DFT results

Crystal	Symmetry	System	Functional	Result
MnVZn6	P4/mmm, no. 123	-2.4% biaxial strain in (001), no Poisson relaxation	GGA-PBEsol	mean distance to the nearest neighbour 2.590 Å; shortest distance from Mn to its first shell of neighbours 2.586 Å; longest distance from Mn to its first shell of neighbours 2.603 Å
ordered In0.75Ga0.25Te	I422, no. 97	+3% biaxial strain in (001), no Poisson relaxation	r²SCAN	mean distance to the nearest neighbour 3.027 Å; shortest distance from Te to its first shell of neighbours 2.838 Å; longest distance from Te to its first shell of neighbours 2.838 Å
AsGaSe2Te	-	sheet	GGA-PBE	mean distance to the nearest neighbour 2.674 Å; height between the outermost atoms 6.519 Å; lattice constant a 3.890 Å; mean distance from the Ga site to its 3 nearest neighbours 2.556 Å
C2CrMo2Nb	P3m1, no. 156	same cell size and shape as TaNbMo2C2	GGA-PBEsol	mean distance to the nearest neighbour 2.101 Å; mean distance from the Cr site to its 3 nearest neighbours 2.024 Å
ordered Hf0.5Zr0.5B	P4/mmm, no. 123	same cell size and shape as HfZrC2	GGA-PBE	mean distance to the nearest neighbour 2.339 Å; mean distance from the B site to its 6 nearest neighbours 2.340 Å
NbSe2SnTe2	-	sheet, in-plane strain: +1.2%, biaxial	GGA-PBE	mean distance to the nearest neighbour 2.699 Å; height between the outermost atoms 3.233 Å; shortest distance from Se to its first shell of neighbours 2.486 Å; longest distance from Se to its first shell of neighbours 2.571 Å
LiTl	Fd-3m	on the lattice of LiCd	GGA-PBEsol	mean distance to the nearest neighbour 2.857 Å; mean distance from the Tl site to its 8 nearest neighbours 2.857 Å
InNaSe2	R-3m, no. 166	same cell size and shape as NaVSe2	GGA-PBE	mean distance to the nearest neighbour 2.740 Å; mean distance from the In site to its 6 nearest neighbours 2.703 Å
AsLi2MgO8PSr	P3, no. 143	same cell size and shape as Li2BaMgAsPO8	GGA-PBEsol	mean distance to the nearest neighbour 1.788 Å; mean distance from the Sr site to its 12 nearest neighbours 2.863 Å
Co6Ge3HfSi3	P-6m2, no. 187	+1.5% [11-20] uniaxial strain, lateral dimensions fixed	GGA-PBEsol	mean distance to the nearest neighbour 2.394 Å; shortest distance from Co to its first shell of neighbours 2.354 Å; longest distance from Co to its first shell of neighbours 2.594 Å
Ge8Mo2NiTi	Pm, no. 6	-3% biaxial strain in (010), no Poisson relaxation	GGA-PBE	mean distance to the nearest neighbour 2.530 Å; shortest distance from Ti to its first shell of neighbours 2.535 Å; longest distance from Ti to its first shell of neighbours 2.683 Å
Ga3N4Sb	Cm, no. 8	same cell size and shape as Ga3AlN4	r²SCAN	mean distance to the nearest neighbour 1.913 Å; mean distance from the Sb site to its 4 nearest neighbours 2.141 Å